OH-terminated amorphous InGaZnO$_4$ (6.9 OH nm⁻²), surface O atom (bonded to 2 Zn, and to Zr of the adsorbate; accepting an H bond from O; 1.7 Å below the adsorbate-free surface's top heavy atom) beside intact adsorbed ZrCl4, 0.86 nm⁻² coverage by r²SCAN+rVV10 (remark: one small patch, and a learned potential made the glass; the surface is metastable, as it has a lower form; a bond of the surface opens) → shortest O-Zn bond distance 1.91 Å, O-Zn bond length (max) 1.96 Å, O–Zr bond length to the adsorbate 2.00 Å, H···A hydrogen-bond length (accepted from O) 2.08 Å
hydroxylated wurtzite ZnO(0001), with 5.6 bridging OH per nm², surface O atom (bonded to 3 Zn, and to Ga of the adsorbate; level with the adsorbate-free surface's top heavy atom) beside the adsorbed product of the step O-H* + GaEt3 → O-GaEt2* + C2H6, coverage 0.92 per nm² by r²SCAN+rVV10 (remark: the slab has an unscreened polarization field; the product may have lower forms) → shortest O-Zn bond distance 2.03 Å, O-Zn bond length (max) 2.25 Å, O–Ga bond length to the adsorbate 1.89 Å